formula & case & functional & remark & ΔE$_{seg}$ from a substitutional site in bulk NiAl (negative = attractive) [eV] \\
\hline
Ni-substituting S at the [001] symmetric tilt Σ5 (210) grain boundary in CsCl-type NiAl & substitutional at the most open Ni site, one solute per 0.73 nm² & r2SCAN & not checked against measurements & -0.83 \\